Computed values

According to RPBE on r2SCAN geometries, vanadium diffusion via vacancies in IrSi in Pnma (at an Ir lattice site with a paired Ir vacancy, cell axes ordered b < a < c) (remark: not checked against measurements; an upper bound; activation energies built on it missed their lab check) has an in-plane migration barrier, (011) plane of 2.88 eV, an upper bound on the barrier to 3D long-range migration, E_m of 2.88 eV and an energy of the highest solute–vacancy exchange transition state above the lowest-energy solute–vacancy pair of 2.69 eV.